DFT results

PtAl2 (Fm-3m), free-standing 1.67 nm thick (100) film, 11 atomic layers, both faces Al-terminated, 300 K, current along [011] by PBEsol on rescaled r2SCAN geometries (remark: not checked against measurements) => ballistic-limit G/W 16.3 G₀/nm, conductance per unit cross-section in the ballistic limit 0.755 ×10¹⁵ S/m², ballistic conductance per area normalized to the bulk value 0.848, electrical conductivity normalized to the bulk value for the same constant relaxation time 0.780
titanium disilicide (Cmcm), suspended (010)-oriented film, 4.96 nm in thickness,, 36 atomic layers, both faces Si-terminated and cut 1.99 Å above the next Ti layer, 300 K, current along [001] by RPBE on rescaled r2SCAN geometries (remark: not checked against measurements) => ballistic conductance per unit width at E − E_F = -0.2 eV 26.1 G₀/nm, ballistic conductance per unit width at E − E_F = -0.1 eV 25.9 G₀/nm, ballistic conductance per unit width at E − E_F = +0.1 eV 24.7 G₀/nm, ballistic conductance per unit width at E − E_F = +0.2 eV 25.2 G₀/nm
ScAl (Pm-3m), suspended (100)-oriented film, 2.87 nm in thickness,, 17 atomic layers, both faces Al-terminated, 300 K, current along [011] by DFT (r2SCAN) (remark: not checked against measurements) => ballistic-limit G/W 14.1 G₀/nm, conductance per unit cross-section in the ballistic limit 0.382 ×10¹⁵ S/m², ballistic conductance per area normalized to the bulk value 0.987, electrical conductivity normalized to the bulk value for the same constant relaxation time 0.910
copper dialuminide (I4/mcm), suspended (110)-oriented film, 3.11 nm in thickness,, 29 atomic layers, both faces Al-terminated and cut 1.35 Å above the next Al layer, with 4.9 F atoms/nm² adsorbed in an ordered layer on the top face, 300 K, current along [001] by PBEsol on rescaled r2SCAN geometries (remark: not checked against measurements) => ballistic conductance per unit width at E − E_F = -0.2 eV 27.5 G₀/nm, ballistic conductance per unit width at E − E_F = -0.1 eV 27.8 G₀/nm, ballistic conductance per unit width at E − E_F = +0.1 eV 28.4 G₀/nm, ballistic conductance per unit width at E − E_F = +0.2 eV 26.9 G₀/nm
niobium arsenide (I4_1md), suspended (112)-oriented film, 1.13 nm in thickness,, 10 atomic layers, unlike faces with the top one Nb-terminated, with 3.2 O atoms/nm² adsorbed in an ordered layer on the top face, 300 K, current along [11-1] by PBEsol + non-self-consistent spin-orbit coupling on rescaled r2SCAN geometries (remark: not checked against measurements; functionals differ widely on its moments) => ballistic conductance per unit width at E − E_F = -0.2 eV 1.22 G₀/nm, ballistic conductance per unit width at E − E_F = -0.1 eV 2.25 G₀/nm, ballistic conductance per unit width at E − E_F = +0.1 eV 2.10 G₀/nm, ballistic conductance per unit width at E − E_F = +0.2 eV 2.69 G₀/nm
Ni2Al3 (P-3m1), suspended (11-20)-oriented film, 1.2 nm in thickness,, 6 atomic layers, 300 K, current along [1-100] by RPBE on rescaled r2SCAN geometries (remark: not checked against measurements) => ballistic conductance per unit width at E − E_F = -0.2 eV 9.52 G₀/nm, ballistic conductance per unit width at E − E_F = -0.1 eV 8.64 G₀/nm, ballistic conductance per unit width at E − E_F = +0.1 eV 8.91 G₀/nm, ballistic conductance per unit width at E − E_F = +0.2 eV 9.28 G₀/nm